Q: What does r2SCAN meta-GGA give for HfTi2SiO8 [Pm] (+1.5% uniaxial strain along [010])?
A: The conduction-band effective mass is 1.29 m0.

Q: What does DFT (PBEsol) give for AuAlTi2O6 [Pmm2]?
A: The conduction-band effective mass is 2.97 m0.

Task: estimate the DFT (PBEsol) result for MgCd2ZnO4 [Pm].
Answer: conduction-band effective mass 0.13 m0

Task: estimate the DFT-LDA result for β-Si3N4 [P63/m] (+2.25% biaxial strain parallel to (0001)) (remark: doubtful).
Answer: conduction-band effective mass 0.82 m0
When Si3N4 (amorphous) is measured, the electron mass is 0.5 m_e (film, approximate value).

Q: What does r2SCAN+D3(BJ) give for SnF2Br2 [Cmmm]?
A: The conduction-band effective mass is 0.42 m0.

Task: estimate the r2SCAN meta-GGA result for Ba2BiSbO6 [Fm-3m] (+1.2% biaxial strain parallel to (001)).
Answer: conduction-band effective mass 0.33 m0

Task: estimate the optB86b-vdW result for La2ScAlO6 [P4/mmm].
Answer: conduction-band effective mass 0.64 m0

Task: estimate the rev-vdW-DF2 result for Zn3SeTe2 [P3m1].
Answer: conduction-band effective mass 0.08 m0

Q: What does DFT (PBEsol) give for Cd2ZnS3 [C2] (+2% biaxial strain parallel to (001))?
A: The conduction-band effective mass is 0.13 m0.

Task: estimate the DFT-LDA result for SrPbSnTiO6 [I-4] (remark: doubtful).
Answer: conduction-band effective mass 0.66 m0

Task: estimate the DFT (PBEsol) result for SnGe5N8 [R-3m].
Answer: conduction-band effective mass 0.18 m0

Task: estimate the DFT (PBE) result for InAl3N4 [P3m1].
Answer: conduction-band effective mass 0.25 m0

Task: estimate the r2SCAN+D3(BJ) result for ordered GaTe0.75Se0.25 [P-6m2].
Answer: conduction-band effective mass 0.16 m0

Q: What does DFT (PBE) give for SnGeSi2O8 [Cmmm] (under biaxial strain of +1.6% in the (001) plane, other dimensions fixed)?
A: The conduction-band effective mass is 0.26 m0.

Q: What does PBE+D3 give for zinc blende GaP [F-43m] (+1% axial strain in the [110] direction) (remark: doubtful)?
A: The conduction-band effective mass is 0.32 m0.
Experimentally, GaP (F-43m) has an electron mass of 0.25 m_e (n-type, cyclotron mass, B along [100], pulsed-field cyclotron resonance).

Task: estimate the DFT (PBEsol) result for Al3GaSb2As2 [Fmm2] (remark: doubtful).
Answer: conduction-band effective mass 0.14 m0

Q: What does GLLB-SC give for KCsClI [P4/mmm] (under an applied pressure of 1 GPa)?
A: The conduction-band effective mass is 0.57 m0.

Q: What does r2SCAN meta-GGA give for cubic double perovskite Sr2MgWO6 (under an applied pressure of 2 GPa) (remark: doubtful)?
A: The conduction-band effective mass is 1.15 m0.

Task: estimate the DFT (PBEsol) result for a 2D slab of HgI2.
Answer: conduction-band effective mass 0.43 m0

Q: What does GLLB-SC give for witherite (BaCO3) [Pnma]?
A: The conduction-band effective mass is 1.28 m0.

Task: estimate the DFT-LDA result for SiO2 [P6222].
Answer: conduction-band effective mass 0.98 m0
Experimentally, SiO2 (amorphous) has an electron mass of 0.5 m_e (film, tunnelling effective mass, thermally grown thin oxide, Fowler-Nordheim tunnelling).

Q: What does PW91 give for MgCdZnS3 [P3m1]?
A: The conduction-band effective mass is 0.25 m0.

Q: What does r2SCAN meta-GGA give for InAlO3 [R-3]?
A: The conduction-band effective mass is 0.30 m0.

Q: What does DFT-LDA give for ferroelectric LiNbO3 (remark: doubtful)?
A: The conduction-band effective mass is 1.10 m0.